Simulation summary

With DFT-HSE06, we obtain for a neutral Pd vacancy (site 1 of 2) in CaPd6In6 (C2/m) (26-atom cell) a DOS near EF (about ±0.4 eV) of 0.371 states/eV per atom. Calculations on InGa₃P₃Sb (P3m1) with DFT-HSE06 (remark: doubtful: it includes the strain energy of another functional's geometry) yield a heat of formation of -0.33 eV per atom. Calculations on neutral Va_{S} (4-fold site) in SrCo₆S₈ (R3̄) (30-atom cell) with DFT-r2SCAN yield an average outward breathing displacement of the defect's nearest neighbours of 0.169 angstrom and a maximum atomic displacement in the host lattice of 0.391 angstrom. Calculations on neutral Hᵢ in Na₂LiIrCl₆ (R3) (40-atom cell) with DFT-HSE06 yield a calculated max. energy gap near EF of 1.858 eV, a calculated ε(lowest unoccupied) − ε(highest occupied) of 1.831 eV, a net spin magnetisation per cell of 1 Bohr magnetons and a maximum local spin moment of 0.630 Bohr magnetons. With DFT-HSE06, we obtain for a (001) slab of BaWO₄ (P2₁/m) (21.8 Å film) a calculated VBM–CBM gap of 3.90 eV. With PET-OMat-S (machine-learned potential), we obtain for neutral Zr_{Hf} in Hf₂ZrFe₄Ge₄ (C2/m) (33-atom cell, from the pure elements) an E_f of -0.17 eV. With DFT-r2SCAN, we obtain for the (110) surface of CsVCl6 (F-43m) (7.1 Å film) a CBM depth below vacuum of 6.21 eV. With DFT-HSE06, we obtain for YSc3AlN5 (Imm2) a V/N of 11.5 Å^3/atom. With BEEF-vdW, we obtain for a (100) slab of LaPdGaAl₂ (about 9 Å thick ({100} on the underlying tetragonal axes), with Si for the outermost Al) a vacuum work function of 4.01 eV. Calculations on Cd₇ZnS₈ (Amm2) with DD-r²SCANH yield a calculated max. energy gap near EF of 2.698 eV and a calculated ε(lowest unoccupied) − ε(highest occupied) of 2.698 eV. With DFT-HSE06, we obtain for the (110) surface of Nb5Cr4Al (P4/mmm) (8.8 Å film) a DOS near EF (about ±0.2 eV) of 0.561 states/eV per atom. With DFT-HSE06, we obtain for Ge_{Sb} (next to 4 Ga) in GaAlAsSb (P3m1) (1 in 9) a calculated ε(lowest unoccupied) − ε(highest occupied) of 0.000 eV.